DFT results

Formula; Space group; System; Functional; Remark; Average displacement of first-nearest-neighbor atoms away from the defect site [Å]; Largest displacement of a host atom [Å]
NaSr2Ta3O9; P-3m1; neutral Ta vacancy (site 1 of 2), 30-atom cell; r2SCAN; -; 0.112; 0.716
Pb5Sn3SSe7; Pm; neutral Se antisite on the Pb site (site 2 of 5), 32 atoms/cell; r2SCAN; -; 0.030; 0.574
Sr3Ca3As4P2; P-62m; neutral As-on-P antisite, 36-atom cell; r2SCAN; -; 0.055; 0.055
TaNbV2O10; P1; neutral vanadium vacancy (5-fold site), 28 atoms/cell; HSE06; doubtful; -0.066; 1.043
InAl3P3As; R3m; neutral In vacancy, 32 atoms/cell; r2SCAN; -; -0.143; 0.242
NbMo15; Pm-3m; neutral Mo vacancy (site 2 of 4), 32 atoms/cell; r2SCAN; -; -0.015; 0.035
Rb3KNa2Bi2; P3m1; neutral K antisite on the Rb site (next to 4 Bi, 3 Na and 4 Rb), 32 atoms/cell; r2SCAN; -; -0.022; 0.054
Zn2SnSi2O8; C2/m; neutral O vacancy (site 3 of 4), 26 atoms/cell; r2SCAN; -; -0.258; 0.258
Ba2HgSb2; Cmc21; neutral Hg vacancy, 30 atoms/cell; r2SCAN; -; 0.097; 0.336
InAuAs2; C2/m; neutral Au vacancy, 36 atoms/cell; PBEsol; -; -0.152; 0.207
MgPd4Sb; C2/m; neutral Sb antisite on the Pd site (next to 2 Mg, 7 Pd and 3 Sb), 36 atoms/cell; PBEsol; -; 0.076; 0.328
NbW5Mo2; C2/m; neutral Nb antisite on the W site (next to 2 Nb and 6 W), 24 atoms/cell; r2SCAN; -; 0.016; 0.020
FeBiO4; I41md; neutral Bi antisite on the Fe site, 36 atoms/cell; r2SCAN; doubtful: the cells may be in different spin or electronic states, so their differences needn't come from the stated change; 0.196; 0.256
HfRhPtZn; I-4m2; neutral Pt vacancy, 32 atoms/cell; r2SCAN; -; -0.030; 0.093
Ga2SSe2; Imm2; neutral Ga vacancy, 45-atom cell; HSE06; -; -0.298; 1.566
Y6SbTe3S2; C2/m; neutral Y vacancy (site 1 of 2), 36 atoms/cell; r2SCAN; -; 0.004; 0.202
Cd2Hg2STe3; Pmm2; neutral Cd vacancy (next to 2 S and 2 Te), 32 atoms/cell; r2SCAN; -; -0.117; 0.296
Hg3Zn5S7Se; P3m1; neutral Zn vacancy (site 5 of 5), 48 atoms/cell; r2SCAN; -; 0.036; 0.143
HfTa3N6; P21/m; neutral Ta vacancy (site 3 of 3), 40 atoms/cell; r2SCAN; -; 0.127; 0.315
SrRuAlO6; P312; neutral O vacancy, 27 atoms/cell; r2SCAN; -; 0.287; 0.431
Pb3Zr2TiO9; Amm2; neutral Pb vacancy (site 2 of 2), 30 atoms/cell; r2SCAN; -; 0.222; 0.282
Hf5ZrN6; Cm; neutral N vacancy (site 4 of 6), 36-atom cell; r2SCAN; -; 0.020; 0.079
Mg9AgIn2; P4/mmm; neutral Ag vacancy, 48 atoms/cell; r2SCAN; -; 0.059; 0.121
CuIn2; I41/acd; neutral Cu antisite on the In site (10-fold site), 24 atoms/cell; r2SCAN; -; -0.060; 0.237